With r2SCAN+rVV10, we obtain for Ag1 Cl5 Cs1 Y1 in No. 15 a m_h* (4° from a*) of 1.8 m_0, a hole effective mass along [010] of 2.8 m_0 and a hole effective mass at 4° from the c axis of 4.1 m_0. With r²SCAN, we obtain for Nb2 O12 Sm5 in No. 12 a hole effective mass along [010] of 3.2 m_0 and a m*_h,∥c of 18 m_0. With r²SCAN, we obtain for Ba2CuWO6 in I4/mmm a basal-plane hole effective mass of 4.4 m_0 and a m*_h,∥c of 0.90 m_0. Calculations on K4 N8 U3 Zn1 in No. 166 with r²SCAN yield a basal-plane hole effective mass of 1.2 m_0 and a m*_h,∥c of 9.3 m_0. Calculations on Bi3 Sc1 Se6 in No. 11 with r2SCAN+rVV10 yield a hole effective mass at 6° from the normal to the ab plane of 0.58 m_0, a hole effective mass along [010] of 1.2 m_0 and a hole effective mass at 6 degrees from the crystallographic a direction of 1.6 m_0. Calculations on Ag1 Br2 Cs1 in No. 63 with r2SCAN+rVV10 yield a m*_h,∥c of 0.41 m_0, a m*_h,a of 3.1 m_0 and a hole effective mass along [010] of 21 m_0. Calculations on K1 O5 Pu1 Sr2 in No. 71 with r²SCAN yield a m*_h,a of 1.4 m_0, a m*_h,∥c of 10 m_0 and a hole effective mass along [010] of 35 m_0. With r²SCAN, we obtain for Cu2 O4 Sc1 in No. 15 a hole effective mass at 13° from the c axis of 7.4 m_0, a m_h* (13° from a*) of 22 m_0 and a hole effective mass along [010] of 45 m_0.